Computed values

a-SiO$_2$ with 4.1 surface OH sites per nm², band of the C-H stretch of CH bonded to two C and Ru (4 modes per cell) at the reacting site before the step O-H* + O-Ru(EtCp)* → (O)2Ru* + EtCpH (earlier: Ru(EtCp)(dmpd) binds at O-H and loses dmpd as Hdmpd; dmpd = 2,4-dimethylpentadienyl), 1.5 nm² cell
functional: r2SCAN+rVV10
remark: not checked against measurements; one small patch, and a learned potential made the glass
out-of-plane IR intensity per cell: 4.8 km/mol

(2×1) Si(001) with H termination everywhere else, band of the rock of GeH2 bonded to two Ge (mixed with the motion of the slab's own bonds; rock of GeH3 bonded to Ge; one mode per cell) at the reacting site after the step Ge2H6(g) → Ge2H5* + H* (at the two atoms of one dimer (bare Si and bare Ge)), 2.4 nm² cell
functional: DFT-PBEsol
remark: not checked against measurements; the product may have lower forms; less sure, as it couples to atoms that were held; rough, from few k-points
in-plane IR intensity per cell (x + y): 5.7 km/mol

β-Si$_3$N$_4$(0001) with 6.0 NH$_2$/nm² and 6.0 NH/nm², band of the N-H stretch of weakly hydrogen-bonded NH bonded to Hf and Si (one mode per cell) at the reacting site after the step N-Hf(NH2)(NEtMe)2* + NH3 → N-Hf(NH2)2(NEtMe)* + HNEtMe (earlier: Hf(NEtMe)4 binds at N-H and loses NEtMe as HNEtMe, then NH3 replaces the grafted group's NEtMe with NH2, releasing HNEtMe), 1.5 nm² cell
functional: DFT-PBEsol
remark: not checked against measurements; the product may have lower forms; rough, from few k-points
in-plane IR intensity per cell (x + y): 70 km/mol